Simulation summary

PET-OMat-S (machine-learned potential) run on tetragonal TiWAgCu₂ [I4mm], (110) facet, 7.7 Å thick layer finished: surface energy = 1.61 J/m²
GGA-PBEsol run on rhombohedral LaCoO₃ [R-3c], (11-20) facet, 5.4 Å thick layer finished: surface energy = 1.15 J/m²